First-principles data

crystal, space group, system, theory, remark, result
C54 TiSi2, Fddd, "(001) surface, 6.4 Å film", WC, -, electronic density of states near the Fermi level (within about 0.2 eV) 0.920 states/eV per atom
rutile-type iridium oxide, -, "(100) face, 4.5 Å slab", PBEsol, -, electronic density of states near the Fermi level (within about 0.2 eV) 0.918 states/eV per atom
hexagonal PtRu, P6̄m2, "(112̄0) face, 9.6 Å slab", r2SCAN, -, electronic density of states near the Fermi level (within about 0.2 eV) 1.428 states/eV per atom
tetragonal AsCuSiZr, P4/nmm, "(100) face, 3.6 Å slab", optB88-vdW, -, electronic density of states near the Fermi level (within about 0.2 eV) 0.643 states/eV per atom
tetragonal CCr₂NNb₂, P4mm, "(110) face, 8.6 Å slab", WC, -, electronic density of states near the Fermi level (within about 0.2 eV) 0.623 states/eV per atom
TaNb2C3, Immm, "(010) surface, 6.7 Å film", r2SCAN, -, electronic density of states near the Fermi level (within about 0.2 eV) 0.374 states/eV per atom
Ta, Im-3m, -, optB88-vdW, -, electronic density of states near the Fermi level (within about 0.2 eV) 1.328 states/eV per atom; average band velocity magnitude at E_F 6.073 10⁵ m/s
tetragonal Mo₄Ta, I4/m, "(110) face, 14.9 Å slab", AM05, -, electronic density of states near the Fermi level (within about 0.2 eV) 0.593 states/eV per atom
orthorhombic copper germanium selenide, Imm2, "(010) face, 5.9 Å slab", PBE, -, electronic density of states near the Fermi level (within about 0.2 eV) 0.256 states/eV per atom
NiRuSi₂, -, "slab cut parallel to the (110) plane, t ≈ 8 Å, outermost Ru atoms replaced with Co", r2SCAN+rVV10, -, electronic density of states near the Fermi level (within about 0.2 eV) 0.460 states/eV per atom
Mo₂Si₆W, -, "slab cut parallel to the (001) plane, approximately 10 Å in thickness, {100}-oriented in the parent tetragonal frame, tantalum in place of the outermost molybdenum", PBE, -, electronic density of states near the Fermi level (within about 0.2 eV) 0.433 states/eV per atom
BiMg, -, "slab cut parallel to the (112̄0) plane, t ≈ 9 Å, outermost Mg atoms replaced with Pb", PBEsol, -, electronic density of states near the Fermi level (within about 0.2 eV) 0.471 states/eV per atom
tetragonal AuPd, P4/nmm, -, PBEsol, doubtful, electronic density of states near the Fermi level (within about 0.2 eV) 0.839 states/eV per atom
Co3NiCu2, C2/m, "(100) surface, 6.2 Å film", PBE, -, electronic density of states near the Fermi level (within about 0.2 eV) 1.289 states/eV per atom; spin polarization near E_F -80.66 %; largest local spin magnetic moment μ_spin 1.823 Bohr magnetons
tetragonal CuOsZr₂, P4/mmm, "(110) face, 6.9 Å slab", PBE, -, electronic density of states near the Fermi level (within about 0.2 eV) 0.752 states/eV per atom
cubic AlMoTi₂, Fm3̄m, "(110) face, 6.7 Å slab", LDA, -, electronic density of states near the Fermi level (within about 0.2 eV) 1.086 states/eV per atom
tetragonal dicopper antimonide, P4/nmm, "(001) face, 18.5 Å slab", PBEsol, -, electronic density of states near the Fermi level (within about 0.2 eV) 0.338 states/eV per atom
Na2CuO2, Immm, "(010) surface, 9.1 Å film", RPBE, -, electronic density of states near the Fermi level (within about 0.2 eV) 0.675 states/eV per atom; largest local spin magnetic moment μ_spin 0.000 Bohr magnetons
Pt, Fm-3m, "(001) surface, 13.7 Å film", PBE, -, electronic density of states near the Fermi level (within about 0.2 eV) 1.873 states/eV per atom
rhombohedral Li₅Sn₂, R3̄m, -, PBE, -, electronic density of states near the Fermi level (within about 0.2 eV) 0.174 states/eV per atom
Mn3Al, Fm-3m, -, LDA, not the ground state; doubtful, electronic density of states near the Fermi level (within about 0.2 eV) 1.281 states/eV per atom; average band velocity magnitude at E_F 1.504 10⁵ m/s; largest local spin magnetic moment μ_spin 1.851 Bohr magnetons
orthorhombic NbO₄W, Cmmm, "(100) face, 10.5 Å slab", PBEsol, -, electronic density of states near the Fermi level (within about 0.2 eV) 0.453 states/eV per atom
AlIr, -, "slab cut parallel to the (110) plane, t ≈ 11 Å, outermost Al atoms replaced with W", PBE, -, electronic density of states near the Fermi level (within about 0.2 eV) 0.656 states/eV per atom
monoclinic Ge₂NbSi₂Ti, C2, -, PBE, -, electronic density of states near the Fermi level (within about 0.2 eV) 0.282 states/eV per atom